Simulation summary

Within DFT-PBEsol, diffusion of the interstitial B along the Σ3 (112)[1-10] symmetric tilt grain boundary in L12 Al3Sc (remark: not checked against measurements) is found to have a defect segregation energy with respect to bulk Al3Sc (negative = bound) of -1.16 eV.